Simulation summary

| Crystal | Space group | Case | Method | Remark | Electron affinity [eV] | experimental value |
|---|---|---|---|---|---|---|
| GaAlAs<sub>2</sub> | Cm, No. 8 | (010) face, thickness t = 6.0 Å | PBEsol | - | 4.54 | - |
| Na2PdC2 | P-3m1 | (11-20) surface, 4.5 Å film | LDA | - | 2.25 | - |
| Ga2SeS | - | neutral S-on-Se antisite in a sheet, 36-atom cell | r²SCAN | doubtful | 3.51 | - |
| wurtzite CdTe | P63mc | (10-10) surface, 7.9 Å film | MS2 | - | 3.79 | CdTe (F-43m): electron affinity 4.5 eV (300 K) |
| Ge<sub>2</sub>SSe | Pmc2<sub>1</sub>, No. 26 | sheet, 1-layer-thick film | optB88-vdW | - | 3.54 | - |
| Si<sub>5</sub>C | I-4m2, No. 119 | (100) face, 5.3 Å layer with hydrogen surface passivation | PBEsol | - | 3.90 | - |
| LiGaSe2 | I-42d | (110) surface, 8.3 Å film | HSE06@PBE | - | 3.32 | - |
| romarchite (SnO) | - | sheet, 1-layer-thick film | PBEsol | - | 2.51 | SnO (P4/nmm): electron affinity 3.8 eV (printed film about 4 nm thick, UPS) |
| Ga<sub>2</sub>AsSb | P3m1, No. 156 | (11-20) face, thickness t = 8.4 Å | HSE06+D4 | - | 3.63 | - |
| GaN | - | (110) film, about 11 Å thick, with Al for the outermost Ga | PBE0@PBE | - | 3.12 | - |
| BiSbSeTe2 | R3m | sheet, 2 layers | HSE06 | doubtful | 4.52 | - |
| rock-salt CsCl | Fm-3m, No. 225 | (110) face, thickness t = 9.8 Å | PBEsol+D3(BJ) | - | 1.18 | - |
| InGaTe<sub>5</sub> | I-4, No. 82 | (100) face, thickness t = 15.9 Å | HSE06@PBE | - | 4.23 | - |
| LiAsSe2 | Cc | (010) surface, 10.8 Å film | HSE06+D3(BJ) | - | 4.17 | - |
| BN | Fmm2, No. 42 | sheet, 2 monolayers | r²SCAN+rVV10 | - | 1.32 | BN (cubic, F-43m): electron affinity -0.3 eV |
| SiO<sub>2</sub> | - | (100) film, approx. thickness 8 Å, S instead of the outermost O | HSEsol | - | 3.40 | - |
| zinc-blende GaP | F-43m | (110) surface, 5.8 Å film | MS2 | - | 5.08 | electron affinity 3.45 eV (single crystal, (110) face, cleaved surface, approximate preliminary value, photoemission) |
| MoSeTe | P6<sub>3</sub>mc, No. 186 | sheet, 2 monolayers | LDA | doubtful | 3.69 | - |
| InGaP<sub>2</sub> | P3m1, No. 156 | (11-20) face, thickness t = 4.0 Å | PBEsol+D3(BJ) | - | 3.72 | - |
| monoclinic NaOH | P21/m | (010) surface, 5.1 Å film | HSE06@PBE | - | 1.55 | - |
| vacancy-ordered double perovskite Cs<sub>2</sub>SnBr<sub>6</sub> | Fm-3m, No. 225 | (111) face, thickness t = 12.5 Å | PBEsol | - | 4.73 | - |
| scheelite-type YVO<sub>4</sub> | - | (001) face, thickness t = 11.3 Å | revPBE | - | 4.34 | - |
| LaBiOSe<sub>2</sub> | P4/nmm, No. 129 | (100) face, thickness t = 8.2 Å | PBE+D3(BJ) | - | 4.21 | - |
| Sb<sub>4</sub>Se<sub>3</sub>Te<sub>3</sub> | - | sheet | PBE | doubtful | 4.41 | - |